Simulation summary

Sc2GaAlO6 [R3] / PW91 / ΔH_mix relative to Sc3AlO6 (R3) and Ga3AlO6 (R3): 9.221 meV atom⁻¹